Relaxed structures from a DFT study of SiHCl3 adsorbed on Si-terminated IrSi(011) (axes b < a < c) precovered with 3.8 PF3 per nm²

They can include metastable forms and reference structures, such as a clean host or a free molecule. Learned potentials proposed many of the starting structures, and made any amorphous part.

A slab (Cl3F18HIr48P6Si49), relaxed in rev-vdW-DF2 with the first 48 atoms held:
125
Lattice="13.176 0 0 -5.5698 11.9409 0 0 0 25" pbc="T T F"
Si 6.923 2.416 6
Si -0.296 2.818 6
Si 2.237 5.401 6
Si 8.194 5.803 6
Si -2.449 8.386 6
Si 3.507 8.788 6
Si 6.04 11.371 6
Si -1.179 11.774 6
Ir 0.398 0.6 6.788
Ir 4.62 2.107 6.788
Ir 8.888 3.585 6.788
Ir -0.066 5.092 6.788
Ir 4.201 6.571 6.788
Ir 8.423 8.078 6.788
Ir -0.485 9.556 6.788
Ir 3.737 11.063 6.788
Ir 6.696 0.194 7.05
Ir 10.963 1.672 7.05
Ir 2.009 3.179 7.05
Ir 6.277 4.657 7.05
Ir -2.677 6.164 7.05
Ir 1.59 7.643 7.05
Ir 5.812 9.15 7.05
Ir -3.096 10.628 7.05
Si 2.703 0.961 7.837
Si 8.66 1.364 7.837
Si 11.193 3.947 7.837
Si 3.973 4.349 7.837
Si 6.506 6.932 7.837
Si -0.713 7.334 7.837
Si 1.82 9.917 7.837
Si 7.777 10.319 7.837
Si 12.434 0.724 8.916
Si 5.215 1.126 8.916
Si 7.747 3.709 8.916
Si 0.528 4.111 8.916
Si 3.061 6.694 8.916
Si 9.018 7.096 8.916
Si -1.625 9.68 8.916
Si 4.331 10.082 8.916
Ir 10.131 0.415 9.704
Ir 1.222 1.894 9.704
Ir 5.444 3.401 9.704
Ir 9.712 4.879 9.704
Ir 0.758 6.386 9.704
Ir 5.025 7.864 9.704
Ir -3.929 9.371 9.704
Ir 0.339 10.849 9.704
Ir 7.536 1.5 9.895
Ir -1.372 2.992 9.914
Ir 2.845 4.487 9.91
Ir 7.114 5.977 9.91
Ir -1.843 7.468 9.911
Ir 2.413 8.95 9.905
Ir 6.651 10.459 9.903
Ir -2.27 11.938 9.904
Si 9.508 2.661 10.71
Si -1.173 5.269 10.74
Si 3.538 2.242 10.759
Si 4.77 5.672 10.759
Si 7.356 8.225 10.775
Si 0.098 8.632 10.786
Si 2.689 11.193 10.77
Si -4.593 11.63 10.781
Si 6.123 2.477 11.832
Si 1.48 5.473 11.85
Si 3.863 8.148 11.85
Si -0.831 11.115 11.846
Si 0.108 2.098 11.877
Si 8.59 5.18 11.853
Si -3.195 8.437 11.867
Si 5.277 11.427 11.877
Ir 6.872 0.263 12.475
Ir 2.21 3.243 12.524
Ir 6.251 4.874 12.491
Ir 6.007 9.234 12.519
Ir -3.103 10.816 12.524
Ir 10.974 1.84 12.563
Ir -2.517 6.274 12.615
Ir 1.583 7.843 12.558
Ir 8.341 2.89 12.75
Ir -0.479 4.304 12.784
Ir 4.251 1.341 13.217
Ir 3.625 5.861 13.2
Ir 7.981 7.241 13.224
Ir -1.031 8.861 13.202
Ir 3.34 10.275 13.175
Ir 7.482 11.837 13.2
Si 0.988 10.034 13.339
Si 9.078 0.698 13.372
Si 1.92 1.059 13.416
Si 4.438 3.663 13.36
Si 10.344 4.031 13.362
Si -0.257 6.582 13.418
Si 5.634 7.058 13.36
Si 8.231 9.583 13.392
P 5.107 1.046 15.229
P 2.936 5.734 15.294
P 8.076 6.451 15.295
P -1.69 9.136 15.284
P 3.55 9.812 15.328
P 7.106 11.921 15.37
F 6.259 2.046 15.641
H -0.656 3.513 15.805
F 2.063 4.506 15.779
F 7.072 5.321 15.758
F -2.246 10.526 15.798
F 0.214 11.677 15.816
F 9.374 5.788 15.891
F -2.821 8.256 15.943
F 4.44 8.633 15.903
F 11.593 0.92 16.026
F 2.077 6.866 15.969
F 0.733 0.492 16.226
F 2.255 9.53 16.19
F 6.825 10.616 16.217
F 4.112 10.964 16.248
F 4.058 5.637 16.398
F -0.6 8.938 16.406
F 4.151 1.337 16.451
F 7.779 7.471 16.457
Si -0.929 3.894 17.21
Cl -0.765 5.929 17.366
Cl 10.349 3.33 17.725
Cl 0.415 3.008 18.464

A slab (Cl3F18HIr48P6Si49), relaxed in rev-vdW-DF2 with the first 48 atoms held:
125
Lattice="13.176 0 0 -5.5698 11.9409 0 0 0 25" pbc="T T F"
Si 6.923 2.416 6
Si -0.296 2.818 6
Si 2.237 5.401 6
Si 8.194 5.803 6
Si -2.449 8.386 6
Si 3.507 8.788 6
Si 6.04 11.371 6
Si -1.179 11.774 6
Ir 0.398 0.6 6.788
Ir 4.62 2.107 6.788
Ir 8.888 3.585 6.788
Ir -0.066 5.092 6.788
Ir 4.201 6.571 6.788
Ir 8.423 8.078 6.788
Ir -0.485 9.556 6.788
Ir 3.737 11.063 6.788
Ir 6.696 0.194 7.05
Ir 10.963 1.672 7.05
Ir 2.009 3.179 7.05
Ir 6.277 4.657 7.05
Ir -2.677 6.164 7.05
Ir 1.59 7.643 7.05
Ir 5.812 9.15 7.05
Ir -3.096 10.628 7.05
Si 2.703 0.961 7.837
Si 8.66 1.364 7.837
Si 11.193 3.947 7.837
Si 3.973 4.349 7.837
Si 6.506 6.932 7.837
Si -0.713 7.334 7.837
Si 1.82 9.917 7.837
Si 7.777 10.319 7.837
Si 12.434 0.724 8.916
Si 5.215 1.126 8.916
Si 7.747 3.709 8.916
Si 0.528 4.111 8.916
Si 3.061 6.694 8.916
Si 9.018 7.096 8.916
Si -1.625 9.68 8.916
Si 4.331 10.082 8.916
Ir 10.131 0.415 9.704
Ir 1.222 1.894 9.704
Ir 5.444 3.401 9.704
Ir 9.712 4.879 9.704
Ir 0.758 6.386 9.704
Ir 5.025 7.864 9.704
Ir -3.929 9.371 9.704
Ir 0.339 10.849 9.704
Ir 3.302 0.002 9.893
Ir 7.539 1.509 9.914
Ir -1.381 2.986 9.906
Ir 2.849 4.496 9.914
Ir 7.111 5.966 9.909
Ir -1.841 7.465 9.907
Ir 2.421 8.956 9.912
Ir 6.65 10.45 9.898
Si 3.526 2.274 10.714
Si 4.831 5.641 10.726
Si 9.474 2.681 10.785
Si -1.152 5.235 10.778
Si 7.349 8.216 10.779
Si 0.091 8.636 10.76
Si 2.677 11.201 10.77
Si -4.609 11.643 10.767
Si 3.877 8.148 11.842
Si -0.788 11.077 11.833
Si 5.307 11.429 11.847
Si 0.076 2.148 11.868
Si 6.197 2.507 11.857
Si 8.579 5.131 11.881
Si 1.417 5.463 11.866
Si -3.206 8.414 11.855
Ir 6.904 0.268 12.514
Ir 10.962 1.876 12.531
Ir 1.563 7.846 12.522
Ir 5.995 9.239 12.526
Ir -3.109 10.812 12.473
Ir 2.163 3.258 12.559
Ir 6.313 4.843 12.596
Ir -2.498 6.237 12.555
Ir 4.227 1.318 12.763
Ir 3.662 5.858 12.764
Ir 8.338 2.842 13.225
Ir -0.469 4.317 13.195
Ir 8.006 7.28 13.19
Ir -1.032 8.881 13.2
Ir 3.324 10.226 13.227
Ir 7.463 11.846 13.175
Si 8.225 9.612 13.34
Si 9.148 0.616 13.366
Si 1.929 1.051 13.359
Si 4.414 3.621 13.366
Si 10.36 4.045 13.44
Si -0.282 6.658 13.419
Si 5.617 7.034 13.354
Si 0.986 10.048 13.354
P -1.668 9.38 15.246
P 7.657 2.593 15.316
P 0.168 3.985 15.274
P 8.223 6.806 15.334
P 3.43 9.472 15.31
P 6.945 11.839 15.322
F 6.262 3.113 15.84
F 1.263 4.979 15.822
F 4.513 8.44 15.825
F -3.153 9.369 15.803
F -1.278 10.817 15.774
F 7.546 1.137 15.932
F 0.801 2.654 15.857
F 2.175 8.719 15.919
F 11.614 1.017 15.985
F 7.401 5.629 15.993
F 9.622 6.475 15.989
F 6.238 10.592 15.984
F 7.771 7.928 16.348
F -5.018 11.91 16.332
H 3.392 1.461 16.376
F 8.574 3.202 16.442
F -0.899 4.205 16.417
F -1.023 8.551 16.425
F 3.574 10.546 16.451
Cl 3.81 3.989 17.714
Si 3.607 1.952 17.754
Cl 5.3 1.099 18.519
Cl 2.016 1.459 18.934

A slab (Cl3F18HIr48P6Si49), relaxed in rev-vdW-DF2 with the first 48 atoms held:
125
Lattice="13.176 0 0 -5.5698 11.9409 0 0 0 25" pbc="T T F"
Si 6.923 2.416 6
Si -0.296 2.818 6
Si 2.237 5.401 6
Si 8.194 5.803 6
Si -2.449 8.386 6
Si 3.507 8.788 6
Si 6.04 11.371 6
Si -1.179 11.774 6
Ir 0.398 0.6 6.788
Ir 4.62 2.107 6.788
Ir 8.888 3.585 6.788
Ir -0.066 5.092 6.788
Ir 4.201 6.571 6.788
Ir 8.423 8.078 6.788
Ir -0.485 9.556 6.788
Ir 3.737 11.063 6.788
Ir 6.696 0.194 7.05
Ir 10.963 1.672 7.05
Ir 2.009 3.179 7.05
Ir 6.277 4.657 7.05
Ir -2.677 6.164 7.05
Ir 1.59 7.643 7.05
Ir 5.812 9.15 7.05
Ir -3.096 10.628 7.05
Si 2.703 0.961 7.837
Si 8.66 1.364 7.837
Si 11.193 3.947 7.837
Si 3.973 4.349 7.837
Si 6.506 6.932 7.837
Si -0.713 7.334 7.837
Si 1.82 9.917 7.837
Si 7.777 10.319 7.837
Si 12.434 0.724 8.916
Si 5.215 1.126 8.916
Si 7.747 3.709 8.916
Si 0.528 4.111 8.916
Si 3.061 6.694 8.916
Si 9.018 7.096 8.916
Si -1.625 9.68 8.916
Si 4.331 10.082 8.916
Ir 10.131 0.415 9.704
Ir 1.222 1.894 9.704
Ir 5.444 3.401 9.704
Ir 9.712 4.879 9.704
Ir 0.758 6.386 9.704
Ir 5.025 7.864 9.704
Ir -3.929 9.371 9.704
Ir 0.339 10.849 9.704
Ir 3.302 0.002 9.893
Ir 7.539 1.51 9.914
Ir -1.381 2.986 9.906
Ir 2.849 4.497 9.913
Ir 7.111 5.966 9.909
Ir -1.841 7.465 9.907
Ir 2.421 8.956 9.912
Ir 6.65 10.45 9.898
Si 3.526 2.275 10.714
Si 4.831 5.641 10.727
Si 9.474 2.681 10.785
Si -1.152 5.235 10.778
Si 7.349 8.216 10.779
Si 0.091 8.635 10.76
Si 2.678 11.201 10.77
Si -4.609 11.643 10.767
Si 3.877 8.148 11.842
Si -0.787 11.077 11.833
Si 5.308 11.429 11.847
Si 0.076 2.148 11.868
Si 6.196 2.507 11.857
Si 8.579 5.132 11.88
Si 1.417 5.464 11.866
Si -3.205 8.414 11.855
Ir 6.904 0.268 12.513
Ir 10.962 1.876 12.531
Ir 1.563 7.846 12.523
Ir 5.995 9.239 12.527
Ir -3.108 10.812 12.473
Ir 2.163 3.259 12.559
Ir 6.313 4.843 12.596
Ir -2.498 6.237 12.554
Ir 4.227 1.318 12.763
Ir 3.661 5.858 12.765
Ir 8.337 2.841 13.225
Ir -0.47 4.317 13.193
Ir 8.006 7.28 13.19
Ir -1.032 8.881 13.201
Ir 3.325 10.226 13.227
Ir 7.463 11.847 13.175
Si 8.225 9.612 13.34
Si 9.149 0.616 13.365
Si 1.929 1.052 13.358
Si 4.413 3.622 13.366
Si 10.359 4.045 13.439
Si -0.283 6.658 13.419
Si 5.617 7.034 13.355
Si 0.986 10.048 13.355
P -1.67 9.386 15.246
P 7.656 2.591 15.316
P 0.156 3.982 15.275
P 8.228 6.807 15.334
P 3.432 9.473 15.311
P 6.947 11.839 15.323
F 6.264 3.118 15.84
F 1.238 4.985 15.833
F 4.514 8.441 15.826
F -3.155 9.375 15.802
F -1.282 10.825 15.77
F 7.535 1.135 15.929
F 0.8 2.655 15.854
F 2.176 8.723 15.921
F 11.614 1.014 15.986
F 7.413 5.625 15.993
F 9.63 6.483 15.986
F 6.243 10.59 15.985
F 7.771 7.926 16.348
F -5.016 11.912 16.332
H 3.406 1.485 16.375
F 8.576 3.192 16.443
F -0.92 4.186 16.414
F -1.023 8.561 16.427
F 3.578 10.548 16.451
Si 3.609 1.999 17.746
Cl 3.815 4.035 17.674
Cl 5.292 1.156 18.541
Cl 2.005 1.53 18.92

A slab (Cl3F18HIr48P6Si49), relaxed in rev-vdW-DF2 with the first 48 atoms held:
125
Lattice="13.176 0 0 -5.5698 11.9409 0 0 0 25" pbc="T T F"
Si 6.923 2.416 6
Si -0.296 2.818 6
Si 2.237 5.401 6
Si 8.194 5.803 6
Si -2.449 8.386 6
Si 3.507 8.788 6
Si 6.04 11.371 6
Si -1.179 11.774 6
Ir 0.398 0.6 6.788
Ir 4.62 2.107 6.788
Ir 8.888 3.585 6.788
Ir -0.066 5.092 6.788
Ir 4.201 6.571 6.788
Ir 8.423 8.078 6.788
Ir -0.485 9.556 6.788
Ir 3.737 11.063 6.788
Ir 6.696 0.194 7.05
Ir 10.963 1.672 7.05
Ir 2.009 3.179 7.05
Ir 6.277 4.657 7.05
Ir -2.677 6.164 7.05
Ir 1.59 7.643 7.05
Ir 5.812 9.15 7.05
Ir -3.096 10.628 7.05
Si 2.703 0.961 7.837
Si 8.66 1.364 7.837
Si 11.193 3.947 7.837
Si 3.973 4.349 7.837
Si 6.506 6.932 7.837
Si -0.713 7.334 7.837
Si 1.82 9.917 7.837
Si 7.777 10.319 7.837
Si 12.434 0.724 8.916
Si 5.215 1.126 8.916
Si 7.747 3.709 8.916
Si 0.528 4.111 8.916
Si 3.061 6.694 8.916
Si 9.018 7.096 8.916
Si -1.625 9.68 8.916
Si 4.331 10.082 8.916
Ir 10.131 0.415 9.704
Ir 1.222 1.894 9.704
Ir 5.444 3.401 9.704
Ir 9.712 4.879 9.704
Ir 0.758 6.386 9.704
Ir 5.025 7.864 9.704
Ir -3.929 9.371 9.704
Ir 0.339 10.849 9.704
Ir 3.302 0.001 9.89
Ir 7.539 1.51 9.909
Ir -1.381 2.987 9.906
Ir 2.85 4.497 9.914
Ir 7.11 5.967 9.915
Ir -1.842 7.465 9.907
Ir 2.423 8.957 9.913
Ir 6.648 10.449 9.9
Si 3.524 2.275 10.713
Si 4.833 5.639 10.733
Si 9.475 2.68 10.775
Si -1.151 5.237 10.78
Si 7.346 8.218 10.783
Si 0.088 8.634 10.763
Si 2.682 11.202 10.764
Si -4.611 11.643 10.766
Si 3.886 8.144 11.843
Si -0.791 11.08 11.832
Si 0.074 2.144 11.871
Si 6.181 2.508 11.852
Si 8.571 5.139 11.873
Si 1.415 5.46 11.866
Si -3.199 8.421 11.86
Si 5.303 11.423 11.854
Ir 6.914 0.268 12.497
Ir 10.959 1.872 12.525
Ir 1.57 7.841 12.519
Ir 5.999 9.232 12.543
Ir -3.112 10.815 12.466
Ir 2.159 3.256 12.556
Ir 6.306 4.836 12.615
Ir -2.497 6.247 12.559
Ir 4.221 1.316 12.76
Ir 3.659 5.855 12.768
Ir 8.335 2.845 13.19
Ir -0.473 4.319 13.187
Ir 8.012 7.273 13.199
Ir -1.021 8.9 13.212
Ir 3.337 10.229 13.232
Ir 7.459 11.842 13.18
Si 1.006 10.042 13.312
Si 9.143 0.622 13.382
Si 1.923 1.052 13.364
Si 4.405 3.617 13.388
Si 10.358 4.042 13.41
Si -0.285 6.665 13.418
Si 5.618 7.028 13.371
Si 8.233 9.608 13.353
P 7.606 2.688 15.269
P 0.094 3.971 15.282
P 8.376 6.739 15.305
P -1.487 9.461 15.298
P 3.414 9.489 15.32
P 6.925 11.817 15.323
F 6.556 1.577 15.666
F 0.749 2.645 15.849
F 9.131 5.429 15.79
F -2.842 10.066 15.843
F 1.134 4.987 15.893
F 4.476 8.449 15.854
F 2.143 8.764 15.931
F -0.564 10.625 15.862
F 11.537 0.951 15.975
F 6.907 3.892 16
F 6.266 10.534 15.974
F 9.218 7.742 16.18
F 7.138 6.64 16.283
H 3.21 0.944 16.412
F 8.683 2.371 16.379
F -1.018 4.125 16.395
F 3.566 10.579 16.448
F -5.063 11.937 16.356
F -1.222 8.425 16.459
Cl 3.922 3.687 16.945
Si 3.519 1.78 17.591
Cl 5.142 1.028 18.576
Cl 1.93 1.831 18.871

A slab (Cl3F18HIr48P6Si49), relaxed in rev-vdW-DF2 with the first 48 atoms held:
125
Lattice="13.176 0 0 -5.5698 11.9409 0 0 0 25" pbc="T T F"
Si 6.923 2.416 6
Si -0.296 2.818 6
Si 2.237 5.401 6
Si 8.194 5.803 6
Si -2.449 8.386 6
Si 3.507 8.788 6
Si 6.04 11.371 6
Si -1.179 11.774 6
Ir 0.398 0.6 6.788
Ir 4.62 2.107 6.788
Ir 8.888 3.585 6.788
Ir -0.066 5.092 6.788
Ir 4.201 6.571 6.788
Ir 8.423 8.078 6.788
Ir -0.485 9.556 6.788
Ir 3.737 11.063 6.788
Ir 6.696 0.194 7.05
Ir 10.963 1.672 7.05
Ir 2.009 3.179 7.05
Ir 6.277 4.657 7.05
Ir -2.677 6.164 7.05
Ir 1.59 7.643 7.05
Ir 5.812 9.15 7.05
Ir -3.096 10.628 7.05
Si 2.703 0.961 7.837
Si 8.66 1.364 7.837
Si 11.193 3.947 7.837
Si 3.973 4.349 7.837
Si 6.506 6.932 7.837
Si -0.713 7.334 7.837
Si 1.82 9.917 7.837
Si 7.777 10.319 7.837
Si 12.434 0.724 8.916
Si 5.215 1.126 8.916
Si 7.747 3.709 8.916
Si 0.528 4.111 8.916
Si 3.061 6.694 8.916
Si 9.018 7.096 8.916
Si -1.625 9.68 8.916
Si 4.331 10.082 8.916
Ir 10.131 0.415 9.704
Ir 1.222 1.894 9.704
Ir 5.444 3.401 9.704
Ir 9.712 4.879 9.704
Ir 0.758 6.386 9.704
Ir 5.025 7.864 9.704
Ir -3.929 9.371 9.704
Ir 0.339 10.849 9.704
Ir 3.302 0.002 9.893
Ir 7.539 1.509 9.913
Ir -1.381 2.986 9.906
Ir 2.85 4.496 9.914
Ir 7.111 5.966 9.909
Ir -1.841 7.465 9.907
Ir 2.421 8.956 9.912
Ir 6.65 10.45 9.898
Si 3.526 2.274 10.714
Si 4.831 5.641 10.726
Si 9.474 2.681 10.785
Si -1.152 5.235 10.778
Si 7.349 8.216 10.779
Si 0.09 8.636 10.76
Si 2.677 11.201 10.77
Si -4.609 11.643 10.766
Si 3.877 8.148 11.842
Si -0.788 11.077 11.833
Si 5.307 11.428 11.847
Si 0.076 2.148 11.868
Si 6.196 2.507 11.857
Si 8.579 5.131 11.881
Si 1.417 5.463 11.866
Si -3.206 8.413 11.855
Ir 6.904 0.268 12.514
Ir 10.961 1.876 12.531
Ir 1.562 7.845 12.521
Ir 5.995 9.239 12.526
Ir -3.109 10.812 12.473
Ir 2.163 3.258 12.558
Ir 6.313 4.842 12.595
Ir -2.498 6.237 12.554
Ir 4.226 1.318 12.763
Ir 3.661 5.857 12.764
Ir 8.338 2.842 13.224
Ir -0.469 4.317 13.195
Ir 8.005 7.279 13.19
Ir -1.033 8.88 13.199
Ir 3.324 10.226 13.227
Ir 7.463 11.846 13.174
Si 8.225 9.611 13.341
Si 9.148 0.615 13.365
Si 1.928 1.05 13.358
Si 4.413 3.621 13.366
Si 10.36 4.044 13.44
Si -0.282 6.657 13.419
Si 5.617 7.033 13.353
Si 0.986 10.047 13.354
P -1.668 9.376 15.246
P 7.659 2.594 15.316
P 0.168 3.986 15.274
P 8.217 6.804 15.334
P 3.43 9.47 15.31
P 6.944 11.84 15.321
F 6.26 3.104 15.839
F 1.263 4.98 15.821
F 4.514 8.439 15.825
F -3.152 9.362 15.804
F -1.28 10.813 15.775
F 7.561 1.139 15.936
F 0.801 2.655 15.858
F 2.175 8.715 15.917
F 11.614 1.018 15.983
F 7.386 5.632 15.991
F 9.613 6.464 15.991
F 6.235 10.593 15.983
F 7.77 7.928 16.347
F -5.02 11.909 16.331
H 3.385 1.455 16.369
F 8.571 3.213 16.441
F -0.9 4.207 16.417
F -1.02 8.547 16.424
F 3.572 10.543 16.452
Si 3.603 1.939 17.75
Cl 3.803 3.976 17.719
Cl 5.299 1.085 18.504
Cl 2.016 1.438 18.932

A slab (Cl3F18HIr48P6Si49), relaxed in rev-vdW-DF2 with the first 48 atoms held:
125
Lattice="13.176 0 0 -5.5698 11.9409 0 0 0 25" pbc="T T F"
Si 6.923 2.416 6
Si -0.296 2.818 6
Si 2.237 5.401 6
Si 8.194 5.803 6
Si -2.449 8.386 6
Si 3.507 8.788 6
Si 6.04 11.371 6
Si -1.179 11.774 6
Ir 0.398 0.6 6.788
Ir 4.62 2.107 6.788
Ir 8.888 3.585 6.788
Ir -0.066 5.092 6.788
Ir 4.201 6.571 6.788
Ir 8.423 8.078 6.788
Ir -0.485 9.556 6.788
Ir 3.737 11.063 6.788
Ir 6.696 0.194 7.05
Ir 10.963 1.672 7.05
Ir 2.009 3.179 7.05
Ir 6.277 4.657 7.05
Ir -2.677 6.164 7.05
Ir 1.59 7.643 7.05
Ir 5.812 9.15 7.05
Ir -3.096 10.628 7.05
Si 2.703 0.961 7.837
Si 8.66 1.364 7.837
Si 11.193 3.947 7.837
Si 3.973 4.349 7.837
Si 6.506 6.932 7.837
Si -0.713 7.334 7.837
Si 1.82 9.917 7.837
Si 7.777 10.319 7.837
Si 12.434 0.724 8.916
Si 5.215 1.126 8.916
Si 7.747 3.709 8.916
Si 0.528 4.111 8.916
Si 3.061 6.694 8.916
Si 9.018 7.096 8.916
Si -1.625 9.68 8.916
Si 4.331 10.082 8.916
Ir 10.131 0.415 9.704
Ir 1.222 1.894 9.704
Ir 5.444 3.401 9.704
Ir 9.712 4.879 9.704
Ir 0.758 6.386 9.704
Ir 5.025 7.864 9.704
Ir -3.929 9.371 9.704
Ir 0.339 10.849 9.704
Ir 3.305 0.003 9.898
Ir 7.537 1.514 9.916
Ir -1.382 2.983 9.902
Ir 2.846 4.487 9.916
Ir 7.103 5.959 9.904
Ir -1.839 7.464 9.903
Ir 2.42 8.953 9.898
Ir 6.655 10.458 9.905
Si 3.513 2.276 10.732
Si 2.645 11.223 10.696
Si 9.478 2.681 10.787
Si -1.138 5.228 10.779
Si 4.8 5.635 10.783
Si 7.367 8.2 10.756
Si 0.089 8.645 10.762
Si -4.602 11.649 10.773
Si 3.898 8.047 11.844
Si -3.187 8.427 11.849
Si 5.337 11.448 11.828
Si 0.089 2.145 11.875
Si 6.178 2.504 11.862
Si 8.561 5.122 11.865
Si 1.481 5.444 11.875
Si -0.783 11.063 11.854
Ir 6.856 0.268 12.526
Ir 10.972 1.894 12.534
Ir -2.5 6.23 12.53
Ir 1.576 7.83 12.499
Ir 6.008 9.199 12.481
Ir -3.119 10.835 12.487
Ir 2.156 3.261 12.598
Ir 6.285 4.862 12.573
Ir 3.352 10.26 12.74
Ir 4.205 1.322 12.782
Ir 8.321 2.835 13.213
Ir -0.472 4.314 13.204
Ir 3.663 5.87 13.194
Ir 8.039 7.283 13.205
Ir -1.029 8.881 13.153
Ir 7.418 11.806 13.217
Si 9.138 0.591 13.3
Si 8.238 9.606 13.325
Si 1.891 1.046 13.429
Si 4.425 3.595 13.407
Si 10.345 4.045 13.415
Si -0.28 6.65 13.384
Si 5.697 7.043 13.391
Si 1.065 10.015 13.383
P 3.059 6.409 15.246
P -1.609 9.363 15.226
P 7.632 2.578 15.306
P -0.125 3.846 15.325
P 8.338 6.785 15.331
P 6.606 11.558 15.272
F 3.504 7.841 15.743
F -1.218 10.808 15.736
F 10.893 0.388 15.789
F 6.282 3.191 15.848
F 1.579 6.471 15.812
F -3.09 9.355 15.792
F 6.145 10.129 15.764
F 7.418 1.124 15.893
F 1.337 3.722 15.909
F 9.761 6.478 15.942
F -0.716 2.553 16.008
F 7.565 5.577 15.989
F 8.597 3.096 16.439
F -0.685 4.885 16.372
F 3.688 5.579 16.433
F 7.889 7.875 16.377
F -0.945 8.549 16.405
H 2.507 1.024 16.507
F 7.559 11.882 16.487
Si 2.784 1.003 17.961
Cl 4.718 1.581 18.272
Cl -3.065 11.059 18.698
Cl 1.522 2.291 18.921
